First-principles data

Within HSE06 hybrid DFT, Dy2Ge2O7 pyrochlore (remark: 4f levels left out) is found to have a computed bandgap of 5.1 eV.
Within G0W0 with spin-orbit coupling, chalcopyrite LiAlTe2 is found to have a computed bandgap of 3.5 eV.